{"formula": "CrF2", "sg": "Pbca, orthorhombic", "case": "temperature: 300", "xc": "HSE06", "remark": "without scattering by spins", "lattice thermal conductivity in its best direction at 300 K by the Boltzmann equation in HSE06 [W/(m K)]": 8.79, "mean lattice thermal conductivity with one isotope of each element at 300 K by the Boltzmann equation in HSE06 [W/(m K)]": 5.57, "lattice thermal conductivity along a at 300 K by the Boltzmann equation in HSE06 [W/(m K)]": 6.37, "lattice thermal conductivity along b at 300 K by the Boltzmann equation in HSE06 [W/(m K)]": 8.79, "lattice thermal conductivity along c at 300 K by the Boltzmann equation in HSE06 [W/(m K)]": 1.53}
{"formula": "triclinic BiNiO3", "case": "temperature: 300", "xc": "HSE06", "remark": "without scattering by spins", "lattice thermal conductivity in its best direction at 300 K by the Boltzmann equation in HSE06 [W/(m K)]": 2.84, "mean lattice thermal conductivity with one isotope of each element at 300 K by the Boltzmann equation in HSE06 [W/(m K)]": 2.30, "lattice thermal conductivity along a at 300 K by the Boltzmann equation in HSE06 [W/(m K)]": 2.63, "lattice thermal conductivity along b at 300 K by the Boltzmann equation in HSE06 [W/(m K)]": 2.04, "lattice thermal conductivity along c at 300 K by the Boltzmann equation in HSE06 [W/(m K)]": 2.18}